Calculated properties

ZnCo4La2Ge3 [P-4m2] by PBEsol -> K0 131 GPa
Au8Pd2CaSr [Imm2] by PBEsol -> K0 122 GPa
Sr6SnSiO2 [Fm-3m] by MACE-MPA-0 (machine-learned potential) -> K0 46 GPa
Cs2MgPbTe4 [I-42m] by PET-OMat-S (machine-learned potential) -> K0 13 GPa
NbSbO5 [P4/n] by PBEsol -> K0 50 GPa
Al2MgB6 [R-3m] by r2SCAN -> K0 189 GPa
NiPtMo2 [P4/mmm] by PBEsol -> K0 281 GPa
Al4ScP5 [I-4] by SevenNet-l3i5 (machine-learned potential) -> K0 83 GPa
ZnCd2MgS4 [R3m] by PBEsol -> K0 63 GPa
GaGe2Sb [I-42d] by PET-OMat-S (machine-learned potential) -> K0 45 GPa
Os2O5 [C2/m] by r2SCAN -> K0 144 GPa
Gd3Te2Se [P-3m1] by HSE06 (remark: not the ground state) -> K0 67 GPa
Co5Zr [F-43m] by PBEsol -> K0 209 GPa
HfCd2O4 [C2/m] by PBEsol -> K0 82 GPa
SrBa2TeS2 [Cm] by PET-OMat-S (machine-learned potential) -> K0 36 GPa
MgBa2P2 [Cmc21] by PET-MAD-S 1.6 (machine-learned potential) -> K0 39 GPa